monoclinic InMg3Pd (001) (#12), slab thickness = 8.7 Å by SCAN+rVV10 → theoretical band gap E_g 0.00 eV
MgCu2Zn4 (R-3m) by PBEsol+D3(BJ) → theoretical band gap E_g 0.00 eV
orthorhombic AgCs2S4V (010) (#70), slab thickness = 7.0 Å by HSE06 → theoretical band gap E_g 2.39 eV
MoNbTaW, (110) slab, ~9 Å thick by r²SCAN → theoretical band gap E_g 0.00 eV
orthorhombic Al4CuNi4Pt (010) (#38), slab thickness = 7.6 Å by HSE06 → theoretical band gap E_g 0.00 eV
rhombohedral In5N3P2 (11-20) (#160), slab thickness = 3.7 Å by HSE06 → theoretical band gap E_g 2.24 eV
YAsS4 (P-1) by HSE12 → theoretical band gap E_g 2.92 eV
tetragonal AlAu2Ti5 (100) (#139), slab thickness = 10.0 Å by optB88-vdW → theoretical band gap E_g 0.00 eV
tetragonal AgVZr (#129) by r²SCAN → theoretical band gap E_g 0.00 eV
MoPt6Pd (P4/mmm) by LDA → theoretical band gap E_g 0.00 eV
monoclinic Mo2S6Ti (#8) by HISS (remark: doubtful) → theoretical band gap E_g 0.57 eV
orthorhombic TiV5 (#65) by HSEsol → theoretical band gap E_g 0.00 eV
MgAg2TiS4 (I-4) by HSE06 → theoretical band gap E_g 2.44 eV
rhombohedral Hf3Te8Ti (#166) by HISS → theoretical band gap E_g 0.00 eV
rhombohedral HgS2Zr (11-20) (#166), slab thickness = 5.4 Å by BLYP → theoretical band gap E_g 0.21 eV
rhombohedral IrLu6O12 (#148) by HISS → theoretical band gap E_g 2.74 eV